DFT results

formula, symmetry, functional, result
trigonal PbSiH3, P-3m1, HSE06 with spin-orbit coupling, "ΔEg (smallest vertical gap minus band gap, HSE06 with SOC) 0.16 eV; HSE06 energy gap without minus with spin-orbit interaction -0.98 eV; HSE06 gap w/o SOC 0.00 eV"
monoclinic Cs5Ag5ZnAs4, P2/m, HSE06 with spin-orbit coupling, "ΔEg (smallest vertical gap minus band gap, HSE06 with SOC) 0.00 eV; HSE06 energy gap without minus with spin-orbit interaction 0.02 eV"
antiperovskite Sr3BiN, -, HSE06 with spin-orbit coupling, "ΔEg (smallest vertical gap minus band gap, HSE06 with SOC) 0.00 eV; HSE06 energy gap without minus with spin-orbit interaction 0.34 eV"
rhombohedral LiBiS2, R-3m, HSE06 with spin-orbit coupling, "ΔEg (smallest vertical gap minus band gap, HSE06 with SOC) 0.00 eV; HSE06 energy gap without minus with spin-orbit interaction 0.76 eV"
orthorhombic ZnIn2As2Te, Pmn21, HSE06 with spin-orbit coupling, "ΔEg (smallest vertical gap minus band gap, HSE06 with SOC) 0.00 eV; HSE06 energy gap without minus with spin-orbit interaction 0.16 eV"
rhombohedral Na3PbSe, R-3m, HSE06 with spin-orbit coupling, "ΔEg (smallest vertical gap minus band gap, HSE06 with SOC) 0.00 eV; HSE06 energy gap without minus with spin-orbit interaction -0.47 eV; HSE06 gap w/o SOC 0.00 eV"
orthorhombic ZnGa2Sb2Te, Imm2, HSE06 with spin-orbit coupling, "ΔEg (smallest vertical gap minus band gap, HSE06 with SOC) 0.00 eV; HSE06 energy gap without minus with spin-orbit interaction 0.24 eV"
NaSnAs, P63mc, HSE06 with spin-orbit coupling, "ΔEg (smallest vertical gap minus band gap, HSE06 with SOC) 0.29 eV; HSE06 energy gap without minus with spin-orbit interaction 0.06 eV"
monoclinic SrSb2, P21/m, HSE06 with spin-orbit coupling, "ΔEg (smallest vertical gap minus band gap, HSE06 with SOC) 0.00 eV; HSE06 energy gap without minus with spin-orbit interaction -0.13 eV; HSE06 gap w/o SOC 0.00 eV"
HfSnN2, R-3m, HSE06 with spin-orbit coupling, "ΔEg (smallest vertical gap minus band gap, HSE06 with SOC) 1.02 eV; HSE06 energy gap without minus with spin-orbit interaction 0.03 eV"
K6Hg3PbSn2, Cmcm, HSE06 with spin-orbit coupling, "ΔEg (smallest vertical gap minus band gap, HSE06 with SOC) 0.09 eV; HSE06 energy gap without minus with spin-orbit interaction -0.48 eV; HSE06 gap w/o SOC 0.00 eV"
Cs3Ba2SrBi3, Amm2, HSE06 with spin-orbit coupling, "ΔEg (smallest vertical gap minus band gap, HSE06 with SOC) 0.00 eV; HSE06 energy gap without minus with spin-orbit interaction 0.24 eV"